First-principles data

rock-salt CrN (Fm-3m); RPBE (remark: not the ground state); magnetic moment 1.20 Bohr magnetons per atom
Hf1 S2 Se2 Ti1, bismuth substitutional on hafnium in a sheet, 16.7% Bi substitution; rev-vdW-DF2; electron work function 5.91 eV
Cd1 Mg1 O8 Zn6 (Cm); DFT-PBEsol; unit-cell parameter a 10.54 Å; b lattice parameter 6.554 Å; lattice constant c 7.735 Å; β (conventional cell) 132.7 degrees
GeSi2C2Sn (I-4m2), (100) surface, 5.2 Å film; DFT (r2SCAN); electron work function 5.07 eV
orthorhombic SiS2, phosphorus substitutional on sulfur, 1/24 substitution; PBE+D3(BJ); total spin magnetic moment of the cell 1.001 μ_B; largest atomic spin magnetic moment 0.313 μ_B
3R-MoS2, 2D form, N = 2 layers; DFT (LDA); calculated E_g^dir 1.697 eV
CuMnSb (I-4m2), Cd substituting for Sb, 1 in 8; DFT (LDA); N(E) within ~0.4 eV of E_F 0.373 states/eV per atom; spin polarization near E_F -6.60 %; total spin magnetic moment of the cell 0.133 μ_B; largest atomic spin magnetic moment 4.204 μ_B
Al1 As4 Ga1 In2 (R3m), neutral missing arsenic atom (next to 1 Ga and 3 In), 32-atom supercell, elemental reference states; DFT-PBEsol (remark: doubtful); ΔE_f 2.16 eV
Bi2 O1 Se2 (P4/nmm); DFT-PBEsol; V/N 23.6 Å3/atom
(010)-oriented Ge1 N2 O1 Si1 surface (Cc), thickness t = 5.7 Å; HSE06@PBE; calculated band-gap energy 3.28 eV
Ga1 In1 P1 Sb1 (R3m); DFT-PBEsol; N(E) within ~0.2 eV of E_F 0.149 states/eV per atom
Zr, slab model of the (111) surface, ≈10 Å thick, Zr → Ti substitution at the outermost Zr sites; DFT (r2SCAN); calculated band-gap energy 0.00 eV